First-principles data

Within r²SCAN+U, Ba2CoMoO6 (Fm-3m) is found to have a heat of formation of -2.5 eV per atom.

Fe2Pt (P4/mmm) was studied in r²SCAN, where its density ρ equals 12.71 g/cm³, its decomposition energy ΔEd (compound minus competing phases) equals 38 meV atom⁻¹, its cohesive energy Ec equals 5.22 eV per atom and its total DOS at the Fermi energy equals 0.72 per eV per atom.

Within r²SCAN, TiSi6(BH4)4F24 (C2) is found to have a volume per atom of 13 Å3/atom.

Within r²SCAN+rVV10, Tl13Sb5O2 (P2/c) is found to have a density ρ of 9.81 g/cm³, a decomposition energy ΔEd (compound minus competing phases) of 60 meV atom⁻¹, a cohesive energy Ec of 2.72 eV per atom and a total DOS at the Fermi energy of 0.31 per eV per atom.

VIO5 (P21) was studied in r²SCAN+D4, where its heat of formation equals -1.4 eV per atom.

Within r²SCAN, BaAl3Ge (P4/mmm) is found to have a volume per atom of 24 Å3/atom.

BaTa26W20As4 (P4/mmm) was studied in r²SCAN+rVV10, where its density ρ equals 16.30 g/cm³, its decomposition energy ΔEd (compound minus competing phases) equals 26 meV atom⁻¹, its cohesive energy Ec equals 8.04 eV per atom and its total DOS at the Fermi energy equals 0.59 per eV per atom.

Ni8Cu3ZnGa2Ge5 (Pm) was studied in r²SCAN, where its total magnetic moment per atom equals 0.0 Bohr magnetons per atom.

a Ni27Cu5Ge31B2(011) slab (Pm) (slab: large) was studied in r²SCAN, where its energy of adsorption of H2O (r²SCAN meta-GGA) equals -0.39 eV, its energy of adsorption of NH3 (r²SCAN meta-GGA) equals -0.80 eV and its ΔEad(H2O) − ΔEad(NH3) from DFT with r²SCAN equals 0.41 eV.

Within r²SCAN, a BaLa3Cu4O12(110) slab (Im-3) is found to have a surface energy per unit area of 1.2 J m⁻².

TlBa4InTa2O12 (R-3) was studied in HSE06, where its calculated Eg (with SOC) equals 4.57 eV.

LiHoS2 (R-3m) was studied in r²SCAN, where its volume per atom equals 20 Å3/atom.